| Compound | Space group | System | Theory | Result |
|---|---|---|---|---|
| Y3ScCu4 | Im-3m | +1% biaxial strain in the (111) plane, other dimensions held | r²SCAN | mean distance to the nearest neighbour 2.953 Å; shortest distance from Sc to its first shell of neighbours 2.953 Å; longest distance from Sc to its first shell of neighbours 2.979 Å |
| wurtzite-derived ZnSiN2 | - | +2.4% biaxial strain in (010), no Poisson relaxation | r²SCAN | mean distance to the nearest neighbour 1.834 Å; shortest distance from Si to its first shell of neighbours 1.752 Å; longest distance from Si to its first shell of neighbours 1.774 Å |
| TiPdSi2 | P2_1/m | [001], [010] shear strain component = +3.6% | PBEsol | mean distance to the nearest neighbour 2.417 Å; shortest distance from Ti to its first shell of neighbours 2.553 Å; longest distance from Ti to its first shell of neighbours 2.735 Å |
| Hf2ZrTiN4 | Cm | +1.6% biaxial strain in (001), no Poisson relaxation | PBE | mean distance to the nearest neighbour 2.234 Å; shortest distance from Zr to its first shell of neighbours 2.246 Å; longest distance from Zr to its first shell of neighbours 2.334 Å |